{"compound": "P42/nmc tetragonal modification of ZrO2", "system": "clamped to the polar phase's (001) plane at -2% biaxial strain, in its own lowest orientation", "method": "DFT (PBEsol)", "remark": "the same calculation in r2SCAN+rVV10 missed its lab check", "total energy difference with respect to the Pca2_1 ferroelectric film [meV per formula unit]": 15.4}
{"compound": "Ba-doped antipolar orthorhombic Pbca ZrO2 with 3.12% Ba on the cation sites and 1.56% charge-compensating O vacancies on the O sites", "system": "clamped to the polar phase's (111) plane at 0% biaxial strain, in its own lowest orientation, one quasi-random Zr31BaO63 cell", "method": "DFT-LDA", "remark": "not checked against measurements", "total energy difference with respect to the Pca2_1 ferroelectric film [meV per formula unit]": -12.2}
{"compound": "antipolar orthorhombic (Pbca) Hf0.5Zr0.5O2 with Y on 6.25% of the cation sites and compensating vacancies on 1.56% of the O sites", "system": "clamped to the polar phase's (111) plane at 0% biaxial strain, in its own lowest orientation, one quasi-random Hf15Zr15Y2O63 cell", "method": "DFT-LDA", "remark": "not checked against measurements", "total energy difference with respect to the Pca2_1 ferroelectric film [meV per formula unit]": -11.8}
{"compound": "Gd-doped tetragonal (P42/nmc) ZrO2 with Gd on 6.25% of cation sites and compensating vacancies on 1.56% of O sites", "system": "clamped to the polar phase's (001) plane at -3% biaxial strain, in its own lowest orientation, one quasi-random Zr30Gd2O63 cell", "method": "r2SCAN+rVV10", "remark": "this method missed its lab check", "total energy difference with respect to the Pca2_1 ferroelectric film [meV per formula unit]": -37.3}
{"compound": "tetragonal (P42/nmc) HfO2", "system": "clamped to the polar phase's (111) plane at +1% biaxial strain, in its own lowest orientation", "method": "DFT (r2SCAN)", "remark": "the same calculation in r2SCAN+rVV10 missed its lab check", "total energy difference with respect to the Pca2_1 ferroelectric film [meV per formula unit]": 78.3}
{"compound": "antipolar orthorhombic (Pbca) Hf0.5Zr0.5O2 with Al on 6.25% of the cation sites and compensating vacancies on 1.56% of the O sites", "system": "clamped to the polar phase's (111) plane at +1% biaxial strain, in its own lowest orientation, one quasi-random Hf15Zr15Al2O63 cell", "method": "DFT (PBEsol)", "remark": "not checked against measurements", "total energy difference with respect to the Pca2_1 ferroelectric film [meV per formula unit]": 1.5}
{"compound": "Ca-doped tetragonal (P42/nmc) Hf0.5Zr0.5O2 with Ca on 3.12% of cation sites and compensating vacancies on 1.56% of O sites", "system": "clamped to the polar phase's (001) plane at 0% biaxial strain, in its own lowest orientation, one quasi-random Zr16Hf15CaO63 cell", "method": "HSE06 on r2SCAN+rVV10 geometries", "remark": "the same calculation in r2SCAN+rVV10 missed its lab check", "total energy difference with respect to the Pca2_1 ferroelectric film [meV per formula unit]": 43.5}
{"compound": "ZrO2:Sr (3.12 cat%) in the monoclinic P21/c phase with compensating V_O on 1.56% of sites", "system": "clamped to the polar phase's (111) plane at +2% biaxial strain, in its own lowest orientation, one quasi-random Zr31SrO63 cell", "method": "DFT (PBEsol)", "remark": "not checked against measurements", "total energy difference with respect to the Pca2_1 ferroelectric film [meV per formula unit]": -12.9}
{"compound": "P21/c monoclinic phase of Hf0.5Zr0.5O2 with Ti dopants occupying 6.25% of cation sites", "system": "clamped to the polar phase's (001) plane at -2% biaxial strain, in its own lowest orientation, one quasi-random Hf15Zr15Ti2O64 cell", "method": "r2SCAN+rVV10", "remark": "not checked against measurements", "total energy difference with respect to the Pca2_1 ferroelectric film [meV per formula unit]": -35.7}
{"compound": "polar orthorhombic (Pca21) HfO2 with Ce on 6.25% of the cation sites", "system": "clamped to the polar phase's (111) plane at +3% biaxial strain, in its own lowest orientation, one quasi-random Hf30Ce2O64 cell", "method": "DFT (r2SCAN)", "remark": "not checked against measurements", "total energy difference with respect to the Pca2_1 ferroelectric film [meV per formula unit]": 0.0}
{"compound": "non-polar orthorhombic (Pbcn) HfO2 with Ba on 3.12% of the cation sites and compensating vacancies on 1.56% of the O sites", "system": "clamped to the polar phase's (001) plane at -1% biaxial strain, in its own lowest orientation, one quasi-random Hf31BaO63 cell", "method": "r2SCAN+rVV10", "remark": "not checked against measurements", "total energy difference with respect to the Pca2_1 ferroelectric film [meV per formula unit]": 64.7}
{"compound": "Gd-doped tetragonal (P42/nmc) Hf0.5Zr0.5O2 with Gd on 6.25% of cation sites and compensating vacancies on 1.56% of O sites", "system": "clamped to the polar phase's (111) plane at +2% biaxial strain, in its own lowest orientation, one quasi-random Hf15Zr15Gd2O63 cell", "method": "r2SCAN+rVV10", "remark": "this method missed its lab check; the tetragonal cell is distorted, and is tetragonal only on average", "total energy difference with respect to the Pca2_1 ferroelectric film [meV per formula unit]": 8.9}
{"compound": "polar orthorhombic (Pca21) Hf0.5Zr0.5O2 with Ce on 6.25% of the cation sites", "system": "clamped to the polar phase's (111) plane at -1% biaxial strain, in its own lowest orientation, one quasi-random Hf15Zr15Ce2O64 cell", "method": "DFT-LDA", "remark": "not checked against measurements", "total energy difference with respect to the Pca2_1 ferroelectric film [meV per formula unit]": 0.0}
{"compound": "aluminum-doped ZrO2 in the polar Pca2_1 phase, Al on 6.25% of cation sites with compensating V_O on 1.56% of O sites", "system": "clamped to the polar phase's (001) plane at +2% biaxial strain, in its own lowest orientation, one quasi-random Zr30Al2O63 cell", "method": "r2SCAN+rVV10", "remark": "not checked against measurements; the polar phase is strongly distorted", "total energy difference with respect to the Pca2_1 ferroelectric film [meV per formula unit]": -10.8}
{"compound": "Ce-alloyed polar Pca2₁ ZrO2 with Ce on 6.25% of cation sites", "system": "clamped to the polar phase's (111) plane at -3% biaxial strain, in its own lowest orientation, one quasi-random Zr30Ce2O64 cell", "method": "HSE06 on r2SCAN+rVV10 geometries", "remark": "not checked against measurements", "total energy difference with respect to the Pca2_1 ferroelectric film [meV per formula unit]": -0.7}
{"compound": "lanthanum-doped Hf0.5Zr0.5O2 in the polar Pca2_1 phase, La on 6.25% of cation sites with compensating V_O on 1.56% of O sites", "system": "clamped to the polar phase's (001) plane at +3% biaxial strain, in its own lowest orientation, one quasi-random Hf15Zr15La2O63 cell", "method": "DFT-LDA", "remark": "not checked against measurements", "total energy difference with respect to the Pca2_1 ferroelectric film [meV per formula unit]": -23.8}
{"compound": "Al-doped antipolar orthorhombic Pbca HfO2 with 6.25% Al on the cation sites and 1.56% charge-compensating O vacancies on the O sites", "system": "clamped to the polar phase's (001) plane at -1% biaxial strain, in its own lowest orientation, one quasi-random Hf30Al2O63 cell", "method": "DFT (r2SCAN)", "remark": "not checked against measurements", "total energy difference with respect to the Pca2_1 ferroelectric film [meV per formula unit]": -4.1}
{"compound": "P21/c monoclinic phase of ZrO2 with Ti dopants occupying 6.25% of cation sites", "system": "clamped to the polar phase's (111) plane at +1% biaxial strain, in its own lowest orientation, one quasi-random Zr30Ti2O64 cell", "method": "DFT-LDA", "remark": "not checked against measurements", "total energy difference with respect to the Pca2_1 ferroelectric film [meV per formula unit]": 16.2}
{"compound": "non-polar orthorhombic (Pbcn) HfO2 with Si on 6.25% of the cation sites", "system": "clamped to the polar phase's (001) plane at -2% biaxial strain, in its own lowest orientation, one quasi-random Hf30Si2O64 cell", "method": "r2SCAN+rVV10", "remark": "not checked against measurements", "total energy difference with respect to the Pca2_1 ferroelectric film [meV per formula unit]": -5.3}
{"compound": "tetragonal (P42/nmc) HfO2 with Sr on 3.12% of the cation sites and compensating vacancies on 1.56% of the O sites", "system": "clamped to the polar phase's (111) plane at +3% biaxial strain, in its own lowest orientation, one quasi-random Hf31SrO63 cell", "method": "DFT (r2SCAN)", "remark": "the same calculation in r2SCAN+rVV10 missed its lab check; the tetragonal cell is distorted, and is tetragonal only on average", "total energy difference with respect to the Pca2_1 ferroelectric film [meV per formula unit]": 15.9}
{"compound": "tetragonal (P42/nmc) ZrO2 with Sc on 6.25% of the cation sites and compensating vacancies on 1.56% of the O sites", "system": "clamped to the polar phase's (111) plane at -1% biaxial strain, in its own lowest orientation, one quasi-random Zr30Sc2O63 cell", "method": "DFT (r2SCAN)", "remark": "the same calculation in r2SCAN+rVV10 missed its lab check", "total energy difference with respect to the Pca2_1 ferroelectric film [meV per formula unit]": 10.0}
{"compound": "magnesium-doped ZrO2 in the polar Pca2_1 phase, Mg on 3.12% of cation sites with compensating V_O on 1.56% of O sites", "system": "clamped to the polar phase's (111) plane at +3% biaxial strain, in its own lowest orientation, one quasi-random Zr31MgO63 cell", "method": "DFT (PBEsol)", "remark": "not checked against measurements; the polar phase is strongly distorted; the best-oriented polar phase is strongly distorted", "total energy difference with respect to the Pca2_1 ferroelectric film [meV per formula unit]": 0.0}
{"compound": "monoclinic (P21/c) HfO2 with Ca on 3.12% of the cation sites and compensating vacancies on 1.56% of the O sites", "system": "clamped to the polar phase's (001) plane at -2% biaxial strain, in its own lowest orientation, one quasi-random Hf31CaO63 cell", "method": "DFT-LDA", "remark": "not checked against measurements", "total energy difference with respect to the Pca2_1 ferroelectric film [meV per formula unit]": -30.2}
{"compound": "Hf0.5Zr0.5O2:Mg (3.12 cat%) in the monoclinic P21/c phase with compensating V_O on 1.56% of sites", "system": "clamped to the polar phase's (111) plane at +1% biaxial strain, in its own lowest orientation, one quasi-random Zr16Hf15MgO63 cell", "method": "r2SCAN+rVV10", "remark": "not checked against measurements", "total energy difference with respect to the Pca2_1 ferroelectric film [meV per formula unit]": 24.6}